Calculated properties

Task: estimate the DFT (PBEsol) result for PdSn2 (#225) (remark: without LO-TO splitting).
Answer: highest zone-center phonon 142 cm⁻¹

Q: What does DFT (PBEsol) give for Mg3Au4Al (#123) (remark: without LO-TO splitting)?
A: The highest zone-center phonon is 276 cm⁻¹.

Q: What does PET-OMat-S (machine-learned potential) give for PtSn3S7Se (#160) (remark: without LO-TO splitting)?
A: The highest zone-center phonon is 324 cm⁻¹.

Q: What does PET-OMat-S (machine-learned potential) give for CuAg2SnSe4 (I-4) (remark: without LO-TO splitting)?
A: The highest zone-center phonon is 205 cm⁻¹.

Task: estimate the PET-OMat-S (machine-learned potential) result for Zr4Pt3NiGe4 (#160) (remark: without LO-TO splitting).
Answer: highest zone-center phonon 251 cm⁻¹

Task: estimate the DFT (PBEsol) result for AlScGe2O7 (#5) (remark: without LO-TO splitting).
Answer: highest zone-center phonon 918 cm⁻¹

Q: What does MACE-MPA-0 (machine-learned potential) give for Ga3AlPSb3 (R3m) (remark: without LO-TO splitting)?
A: The highest zone-center phonon is 399 cm⁻¹.

Task: estimate the PET-MAD-S 1.6 (machine-learned potential) result for FeB-type HfSi (#62) (+1.12% shear deformation between [010] and [100]) (remark: without LO-TO splitting).
Answer: highest zone-center phonon 417 cm⁻¹

Task: estimate the DFT (PBEsol) result for Al2SSeTe (Cm) (remark: without LO-TO splitting).
Answer: highest zone-center phonon 408 cm⁻¹

Task: estimate the DFT (PBEsol) result for ordered RbCuS0.5Se0.5 (#38) (with the lattice vectors of Cs2Cu2SSe) (remark: without LO-TO splitting).
Answer: highest zone-center phonon 402 cm⁻¹

Q: What does SevenNet-l3i5 (machine-learned potential) give for ordered In0.6Ga0.4P0.4Sb0.6 (#160) (-1% strain applied along the [0001] axis) (remark: without LO-TO splitting)?
A: The highest zone-center phonon is 313 cm⁻¹.

Q: What does HSE06 hybrid DFT give for ordered RbGaSi0.5Ge0.5 (#187) (+2% biaxial strain parallel to (0001)) (remark: without LO-TO splitting)?
A: The highest zone-center phonon is 330 cm⁻¹.